Calculated properties

crystal & system & theory & remark & result \\
\hline
amorphous SiO$_{2}$ film surface with an areal OH density of 4.1/nm² & reaction O-H* + Cu(hfac)2 → O-Cu(hfac)* + Hhfac (Cu(hfac)2 = bis(hexafluoroacetylacetonato)copper) at a full inhibitor layer of (dimethylamino)trimethylsilane (bound by SiMe3(NMe2) + H* → SiC3H9* + C2H7N; 2.8 per nm²), less one molecule per cell,, in-plane cell area 1.45 nm², pressure of the gas 10 Pa & transition-state theory on r²SCAN+rVV10 & not checked against measurements; one patch of a glass that a learned potential made; the slab has a lower form; with estimated vibrations & Arrhenius activation energy for product desorption into the gas phase at 250 °C 0.66 eV; base-10 logarithm of the Arrhenius A factor for release of the gaseous product from the surface, in s⁻¹, at 250 °C 18.4; log10 k$_{des}$ (k$_{des}$ in s⁻¹) for the gaseous product at 250 °C 12.0 \\
bare Ru(0001) surface & tetrakis(dimethylamido)hafnium adsorbed on a full inhibitor layer of p-toluidine (bound by toluidine → C7H8N* + ½ H2; 1.9 per nm²), in-plane cell area 1.57 nm², pressure of the gas 10 Pa & transition-state theory on rev-vdW-DF2//r²SCAN+rVV10 & not checked against measurements; with estimated vibrations & log10 θ$_{eq}$ of the intact molecule at 250 °C, neglecting reactions -9.2 \\
bare Cu(111) surface & tris(tert-butoxy)(hydroxy)silane adsorbed, in-plane cell area 1.48 nm², pressure of the gas 10 Pa & transition-state theory on r²SCAN+rVV10 & - & log10 θ$_{eq}$ of the intact molecule at 250 °C, neglecting reactions -2.1 \\
TiC (100), bare & reaction Hf(NMe2)4 → C8H23HfN4* + H* (by C-H scission; Hf(NMe2)4 = tetrakis(dimethylamido)hafnium) at a full inhibitor layer of butanethiol (bound by BuSH → C4H9S* + H*; 2.5 per nm²), less one molecule per cell,, cell footprint 1.21 nm² & r²SCAN+rVV10 & - & Bader net atomic charge of the reacting H at the saddle point 0.12 e \\